Computed values

According to r²SCAN+rVV10, Sr5Bi2Sb2 (Cmce) has a shear modulus of 18 GPa and a Young's modulus of 47 GPa. At the r2SCAN level, orthorhombic Te3Y2 (Fddd, #70) shows an electronic permittivity by r2SCAN of 8.00. According to r2SCAN, tetragonal BaCu8P4 (I4/m, #87) has a density of 6.48 g/cm³, an energy above competing phases of -33 meV/atom, a cohesive energy of 3.95 eV/atom and a states at Fermi level of 0.29 per eV per atom. According to r2SCAN, hexagonal Ag5Mg (P-62m, #189) has a density of 8.96 g/cm³, an energy above competing phases of 7 meV/atom, a cohesive energy of 2.76 eV/atom and a states at Fermi level of 0.27 per eV per atom. At the r2SCAN level, the orthorhombic Hg2MgO3(100) surface (Cmc2_1, #36) shows an ionization energy of 5.70 eV. According to r2SCAN, orthorhombic GdRhTe (Pnma, #62) has an energy of formation of -1.10 eV/atom. According to r2SCAN, orthorhombic AsNbNi (Pnma, #62) has a mean ε2 of the transitions between bands from 800 to 2500 nm of 41.1, a mean absorption of a small sphere in water from 700 to 1350 nm of 4.9 μm² per μm³ and a mean absorption of a small sphere in water from 400 to 700 nm of 12.0 μm² per μm³. At the perturbation theory (r²SCAN) level, SiTeS (P-1) (temperature: 600, bands: hse06, carriers: holes, doping: 19) shows an electronic permittivity, as AMSET was given it of 4.9. According to r2SCAN, rhombohedral Ga3Hf2Ni (R-3m, #166) has a largest atomic moment of 0.47 μB, a magnetisation of 0.00 T, a size of the spin polarisation at Fermi level of 0.00 % and a lead of parallel spins over the best other order of -9 meV per magnetic atom. At the Meep, on r²SCAN with the gap of HSE06 level, orthorhombic CFGdN2 (Cmcm, #63) shows a wire-grid extinction ratio at 248 nm of 4.9 dB and a wire-grid transmittance at 248 nm of 84 %. At the r²SCAN+rVV10 level, the (11-20) surface of Hf2Te3 (R-3) shows a surface energy of 0.78 J/m2. At the r²SCAN+U level, orthorhombic Li2O4SiZn (Pmn2_1, #31) shows an energy of formation of -2.57 eV/atom. According to r2SCAN, orthorhombic Mg2SSe2Zn (Cmc2_1, #36) has a theoretical least direct gap of 3.13 eV. According to r2SCAN, hexagonal Pt3Y7 (P6_3mc, #186) has a density of 7.44 g/cm³, an energy above competing phases of 15 meV/atom, a cohesive energy of 5.47 eV/atom and a states at Fermi level of 1.13 per eV per atom. According to r2SCAN, orthorhombic La3Pd4Zn7 (Immm, #71) has a net moment of 0.00 μB/atom. At the Boltzmann equation in r²SCAN+U level, Cu5O2(AsO4)2 (P-1) shows a share of the lattice thermal conductivity that is tunnelling between modes at 300 K by the Boltzmann equation in r2SCAN+U of 18.00 % and a mean width of the phonons, as a share of their frequency, in r2SCAN+U at 300 K of 4.0 %. According to r²SCAN+D4, the orthorhombic ScSe5(041) surface (Cmcm, #63) has a surface energy of 0.18 J/m2. At the r²SCAN+rVV10 level, β-Ag2Se shows a net moment of 0.00 μB/atom. At the r²SCAN+U, Reuss's bound at 300 K level, MgNi4O8 (R-3m) shows a Reuss bulk modulus at 300 K by r2SCAN+U of 101.6 GPa. At the HSE06 level, orthorhombic La2OSn (Cmcm, #63) shows a volume of 27.5 Å³/atom. At the r2SCAN level, tetragonal Al8LaMn4 (I4/mmm, #139) shows an energy of formation of -0.34 eV/atom. According to r2SCAN, tetragonal GaLiS4Zn2 (I-42m, #121) has a lattice thermal conductivity along a at 300 K by the Boltzmann equation in r2SCAN of 15.00 W/(m K), a lattice thermal conductivity along b at 300 K by the Boltzmann equation in r2SCAN of 15.00 W/(m K), a lattice thermal conductivity along c at 300 K by the Boltzmann equation in r2SCAN of 16.37 W/(m K), a free path beyond which half of the heat is carried at 300 K by the Boltzmann equation in r2SCAN of 204.4 nm, a mean lattice thermal conductivity with one isotope of each element at 300 K by the Boltzmann equation in r2SCAN of 16.03 W/(m K) and a share of the heat-carrying phonons' scattering that is by four-phonon collisions at 300 K by the Boltzmann equation in r2SCAN of 10.2 %. At the r²SCAN+U level, Gd3CuO6 (Amm2) (remark: the magnetic order is undecided) shows a net moment of 0.70 μB/atom. According to full matrix elements in PBEsol, on HSE06's bands, hexagonal NaNbS2 (P6_3/mmc, #194) (carriers: electrons) has an electron mobility from full matrix elements of 110 cm²/(V s). At the r2SCAN level, NbMo5 (Cmmm) shows a ratio of the second-greatest to the greatest of the three principal plasma energies of 0.97, a share of sunlight that a flat surface absorbs of 33 %, a transmittance of daylight through a film 10 nm thick of 14 %, a plasmonic quality −ε1/ε2 at 633 nm of 0.05, a reflectance at 633 nm of 61 % and a contrast of the reflectance between polarisations at 633 nm of 0 points. At the Boltzmann equation in PET-OMat, on a structure that the potential relaxed and DFT didn't level, cubic Gd3InO6 (Ia-3, #206) (temperature: 300) (remark: without scattering by spins) shows a lattice thermal conductivity along b at 300 K by the Boltzmann equation in a learned potential of 6.02 W/(m K) and a lattice thermal conductivity along c at 300 K by the Boltzmann equation in a learned potential of 6.02 W/(m K). At the Boltzmann equation in r²SCAN+rVV10 level, orthorhombic La4PtSe3 (Cmmm, #65) (remark: without scattering by electrons; metallic, and in good metals electrons carry most of the heat; the lattice part leaves out scattering by electrons, so may be too high) shows a ratio of the best direction's lattice thermal conductivity to the worst's at 300 K by the Boltzmann equation in r2SCAN of 1.22, a lattice thermal conductivity in its worst direction at 300 K by the Boltzmann equation in r2SCAN of 7.89 W/(m K) and a mean lattice thermal conductivity at 300 K by the Boltzmann equation in r2SCAN of 8.55 W/(m K). At the r²SCAN+rVV10 level, the monoclinic Hg2Te5Tl5(111) surface (C2/m, #12) shows a work function of 4.52 eV. At the r2SCAN level, the monoclinic O11Sr4V4(010) surface (Pm, #6) shows a surface energy of 1.08 J/m2. According to Boltzmann equation in r²SCAN+U, NiGe(BO3)2 (R-3) (remark: without scattering by spins) has a ratio of the best direction's lattice thermal conductivity to the worst's at 300 K by the Boltzmann equation in r2SCAN+U of 1.36, a lattice thermal conductivity in its worst direction at 300 K by the Boltzmann equation in r2SCAN+U of 17.50 W/(m K) and a mean lattice thermal conductivity in r2SCAN+U at 300 K of 21.72 W/(m K). At the PBEsol, on the structure from r²SCAN level, pyrochlore Hf2La2O7 shows an electronic permittivity in PBEsol of 4.69. According to Boltzmann equation in r²SCAN, with Na's mass set to 1, Na2Ti6O13 (C2/m) (temperature: 300, mass of: Na, mass: 1.0) has a mean lattice thermal conductivity at 300 K by the Boltzmann equation in r2SCAN, with one element's mass changed of 3.27 W/(m K), a lattice thermal conductivity in its best direction at 300 K by the Boltzmann equation in r2SCAN, with one element's mass changed of 4.15 W/(m K), a lattice thermal conductivity in its worst direction at 300 K by the Boltzmann equation in r2SCAN, with one element's mass changed of 2.01 W/(m K), a ratio of the best direction's lattice thermal conductivity to the worst's at 300 K by the Boltzmann equation in r2SCAN, with one element's mass changed of 2.07, a mean lattice thermal conductivity with one isotope of each element at 300 K by the Boltzmann equation in r2SCAN, with one element's mass changed of 3.28 W/(m K) and a mean width of the phonons, as a share of their frequency, at 300 K by the Boltzmann equation in r2SCAN, with one element's mass changed of 6.17 %.